Calculated properties

Formula  Space group  Method  Remark  net spin moment [μB per atom]
CeFe₂H₆ (cerium iron hydride)  Cmmm  DFT (r2SCAN)  the magnetic order is undecided  0.64
Mg₂Co₅B₄ (magnesium cobalt boride)  Pbam  DFT (r2SCAN)  -  0.32
YAsO  P4/nmm  r2SCAN+rVV10  -  0.00
intermetallic Nb₃Mn₇FeIn  P3m1  DFT (r2SCAN)  -  0.00
zirconium trisulfide  P2₁/m  r2SCAN+U+rVV10  -  0.00
Ti6AuIn  Pm-3  DFT-PBEsol  -  0.00
Gd₅Au₂Te (gadolinium gold telluride)  I4/mcm  DFT (r2SCAN)  -  4.98
Ca(VO)₂(PO₄)₂  Fdd2  r2SCAN+U  the magnetic order is undecided  0.13